- ordered Cd0.2Zn0.8Te in R3m: bond-order (force field) mean atomic volume 28.6 Å³/atom
- ZrSSe in C2/m, sheet, 2L: r²SCAN+D3(BJ) cleaving energy 0.35 J/m²
- HfZr2N2 in P2/m: rSCAN density of electronic states g(E) within roughly 0.4 eV on either side of the Fermi level 0.394 states/eV per atom
- CaMn5S6 in C2/m, (100) surface, 11.1 Å film: DFT-PBE (remark: not the ground state) mean nearest-neighbor separation 2.462 Å, z_max − z_min of the slab's atomic positions 9.606 Å, smallest interatomic separation 2.339 Å
- ordered In0.75Ga0.25P0.75As0.25 in R3m, neutral phosphorus vacancy defect (next to 4 In), supercell size: 32 atoms, reference: pure elements: PET-OMat-S (machine-learned potential) defect formation enthalpy ΔHf 2.06 eV
- NiCu in C2/m: DFT-PBEsol density of electronic states g(E) within roughly 0.2 eV on either side of the Fermi level 1.050 states/eV per atom, average vF 2.426 10⁵ m/s, largest local spin magnetic moment μ_spin 0.207 Bohr magnetons
- LuTaO4 in Pc, (010) surface, 10.1 Å film: DFT (LDA) E_surf 1.11 J/m²
- LiBi in P4/mmm, (110) surface, 9.4 Å film: DFT-PBEsol mean nearest-neighbor separation 3.023 Å, z_max − z_min of the slab's atomic positions 6.828 Å, smallest interatomic separation 2.998 Å
- (11-20)-oriented TiNbN2 surface in P-6m2, film thickness 4.4 Å: DFT-PBE E_surf 2.52 J/m²
- HfZrTiN3 in P3m1, scandium substituting for zirconium, 11.1% Sc substitution: DFT-r2SCAN density of electronic states g(E) within roughly 0.4 eV on either side of the Fermi level 0.328 states/eV per atom
- Na4HF3 in Pm-3m: PET-MAD-S 1.6 (machine-learned potential) formation energy -2.30 eV per atom
- (100)-oriented ordered Ta0.5Nb0.5As0.5P0.5 surface in Imm2, film thickness 5.0 Å: DFT-PBE density of electronic states g(E) within roughly 0.2 eV on either side of the Fermi level 0.718 states/eV per atom
- (010)-oriented InGaAlAs3 surface in Cm, film thickness 8.2 Å: DFT-r2SCAN electron affinity (EA) 3.95 eV
- ordered Sn0.125Si0.375Ge0.5 in Amm2, aluminum substituting for tin, biaxial ε∥ = -2% on (001), doping level 1/4: DFT-PBE substitution energy -0.20 eV
- ordered Sn0.5GeSi1.5N4 in Pm, carbon substituting for nitrogen (site 2 of 8), 12.5% C substitution: DFT-PBEsol lattice parameter a 8.058 Å, length of lattice vector b 3.019 Å, lattice constant c 8.102 Å, average bond length at the dopant site (3 nearest neighbors) 1.849 Å, ΔV_atom/V_atom 3.001 %
- AgMg2GaS4 in Pmn21: TPSS theoretical largest spacing between adjacent energy levels near the Fermi level 2.453 eV, theoretical ε(lowest unoccupied) − ε(highest occupied) 2.453 eV
- Mg3ZnCd2S3Se3 in P31m: DFT-PBEsol theoretical band gap Eg 1.55 eV
- (11-20)-oriented ordered Mg0.5Cd0.25Zn0.25O surface in P3m1, film thickness 8.3 Å: DFT-PBEsol mean nearest-neighbor separation 1.956 Å, z_max − z_min of the slab's atomic positions 7.288 Å, smallest interatomic separation 1.851 Å
- CoAuCuIn in F-43m, Al substituting for Au, 25% Al: DFT (LDA) (remark: doubtful) M_tot per cell 0.002 Bohr magnetons, largest local spin magnetic moment μ_spin 0.001 Bohr magnetons, spin polarization near the Fermi level -7.99 %
- PdCo5 in P-6m2: DFT-PBEsol density of electronic states g(E) within roughly 0.4 eV on either side of the Fermi level 0.990 states/eV per atom, spin polarization near the Fermi level -60.39 %, largest local spin magnetic moment μ_spin 1.799 Bohr magnetons
- (10-10)-oriented WTeO6 surface in R-3, film thickness 7.3 Å: DFT-PBEsol E_surf 0.95 J/m²
- ScCl3 in R-3, selenium substituting for chlorine, biaxial ε∥ = +1.5% on (0001), doping level 1/24: PBE+D3(BJ) M_tot per cell 1 Bohr magnetons, largest local spin magnetic moment μ_spin 0.542 Bohr magnetons
- L11 PtCu in R-3m, (10-10) surface, 5.4 Å film: BLYP (remark: doubtful: it includes the strain energy of another functional's geometry) E_surf 1.36 J/m²
- (010)-oriented MgZn2O3 surface in Imm2, film thickness 14.7 Å: DFT-PBE electron affinity (EA) 4.55 eV